Within G0W0@ωB97X-D3(BJ)//ωB97X-D3(BJ), gaseous BH2(vinyl) (name: vinylborane) is found to have an ionisation energy of occupied level 1, counted from the highest, degenerate levels grouped of 10.9 eV, an ionisation energy of occupied level 2, counted from the highest, degenerate levels grouped of 12.3 eV, an ionisation energy of occupied level 3, counted from the highest, degenerate levels grouped of 14.4 eV, an ionisation energy of occupied level 4, counted from the highest, degenerate levels grouped of 15.9 eV, an ionisation energy of occupied level 5, counted from the highest, degenerate levels grouped of 17.4 eV and an ionisation energy of occupied level 6, counted from the highest, degenerate levels grouped of 19.8 eV.

Within G0W0@ωB97X-D3(BJ)//ωB97X-D3(BJ), gaseous OsH2 (name: osmium dihydride) (remark: not checked against measurements) is found to have an ionisation energy of occupied level 1, counted from the highest, degenerate levels grouped of 7.9 eV, an ionisation energy of occupied level 2, counted from the highest, degenerate levels grouped of 8.8 eV, an ionisation energy of occupied level 3, counted from the highest, degenerate levels grouped of 9.5 eV, an ionisation energy of occupied level 4, counted from the highest, degenerate levels grouped of 9.6 eV, an ionisation energy of occupied level 5, counted from the highest, degenerate levels grouped of 11.6 eV and an ionisation energy of occupied level 6, counted from the highest, degenerate levels grouped of 11.9 eV.

gaseous TiF(NH3) (name: amminefluorotitanium) was studied in G0W0@ωB97X-D3(BJ)//ωB97X-D3(BJ) (remark: not checked against measurements; a ground state's spin is unsure), where its ionisation energy of occupied level 1, counted from the highest, degenerate levels grouped equals 5.7 eV, its ionisation energy of occupied level 2, counted from the highest, degenerate levels grouped equals 5.9 eV, its ionisation energy of occupied level 3, counted from the highest, degenerate levels grouped equals 12.2 eV, its ionisation energy of occupied level 4, counted from the highest, degenerate levels grouped equals 12.5 eV, its ionisation energy of occupied level 5, counted from the highest, degenerate levels grouped equals 14.0 eV and its ionisation energy of occupied level 6, counted from the highest, degenerate levels grouped equals 18.6 eV.

Within G0W0@ωB97X-D3(BJ)//ωB97X-D3(BJ), gaseous InMe(NEt2) (name: (diethylamido)(methyl)indium) (remark: not checked against measurements) is found to have an ionisation energy of occupied level 1, counted from the highest, degenerate levels grouped of 7.2 eV, an ionisation energy of occupied level 2, counted from the highest, degenerate levels grouped of 7.7 eV, an ionisation energy of occupied level 3, counted from the highest, degenerate levels grouped of 9.5 eV, an ionisation energy of occupied level 4, counted from the highest, degenerate levels grouped of 10.1 eV, an ionisation energy of occupied level 5, counted from the highest, degenerate levels grouped of 11.8 eV and an ionisation energy of occupied level 6, counted from the highest, degenerate levels grouped of 11.9 eV.

gaseous WF5(OH) (name: pentafluoro(hydroxo)tungsten) was studied in G0W0@ωB97X-D3(BJ)//ωB97X-D3(BJ) (remark: not checked against measurements), where its ionisation energy of occupied level 1, counted from the highest, degenerate levels grouped equals 14.1 eV, its ionisation energy of occupied level 2, counted from the highest, degenerate levels grouped equals 15.1 eV, its ionisation energy of occupied level 3, counted from the highest, degenerate levels grouped equals 15.7 eV, its ionisation energy of occupied level 4, counted from the highest, degenerate levels grouped equals 16.3 eV, its ionisation energy of occupied level 5, counted from the highest, degenerate levels grouped equals 16.8 eV and its ionisation energy of occupied level 6, counted from the highest, degenerate levels grouped equals 17.9 eV.

Within G0W0@ωB97X-D3(BJ)//ωB97X-D3(BJ), gaseous HfCl3(NC4H8) (name: trichloro(pyrrolidino)hafnium) (remark: not checked against measurements) is found to have an ionisation energy of occupied level 1, counted from the highest, degenerate levels grouped of 9.3 eV, an ionisation energy of occupied level 2, counted from the highest, degenerate levels grouped of 11.6 eV, an ionisation energy of occupied level 3, counted from the highest, degenerate levels grouped of 11.7 eV, an ionisation energy of occupied level 4, counted from the highest, degenerate levels grouped of 11.9 eV, an ionisation energy of occupied level 5, counted from the highest, degenerate levels grouped of 12.1 eV and an ionisation energy of occupied level 6, counted from the highest, degenerate levels grouped of 12.4 eV.

Within G0W0@ωB97X-D3(BJ)//ωB97X-D3(BJ), gaseous SiF3I (name: trifluoroiodosilane) is found to have an ionisation energy of occupied level 1, counted from the highest, degenerate levels grouped of 11.0 eV, an ionisation energy of occupied level 2, counted from the highest, degenerate levels grouped of 13.3 eV, an ionisation energy of occupied level 3, counted from the highest, degenerate levels grouped of 16.0 eV, an ionisation energy of occupied level 4, counted from the highest, degenerate levels grouped of 16.5 eV, an ionisation energy of occupied level 5, counted from the highest, degenerate levels grouped of 17.2 eV and an ionisation energy of occupied level 6, counted from the highest, degenerate levels grouped of 17.8 eV.

Within G0W0@ωB97X-D3(BJ)//ωB97X-D3(BJ), gaseous ZrCl3(NHMe) (name: trichloro(methylamido)zirconium) (remark: not checked against measurements) is found to have an ionisation energy of occupied level 1, counted from the highest, degenerate levels grouped of 10.1 eV, an ionisation energy of occupied level 2, counted from the highest, degenerate levels grouped of 11.6 eV, an ionisation energy of occupied level 3, counted from the highest, degenerate levels grouped of 11.9 eV, an ionisation energy of occupied level 4, counted from the highest, degenerate levels grouped of 12.1 eV, an ionisation energy of occupied level 5, counted from the highest, degenerate levels grouped of 12.4 eV and an ionisation energy of occupied level 6, counted from the highest, degenerate levels grouped of 12.9 eV.